DFT results

- F diffusion along the coincidence interface of Rh(111) with bcc Ta(110), heterointerface cell of 6:5 surface cells at 19.5°, Ta lattice strained to fit by -0.4% and -2.4%: RPBE (remark: the same calculation in r2SCAN missed its lab check; an idealized interface) energy of substitutional F above the most favourable F configuration there 0.00 eV
- F diffusion along the Σ7 (321)[-111] symmetric tilt grain boundary in bcc W: r²SCAN (remark: this method missed its lab check) energy of substitutional F above the most favourable F configuration there 1.01 eV, energy of the F interstitial relative to the lowest-energy F configuration there 0.00 eV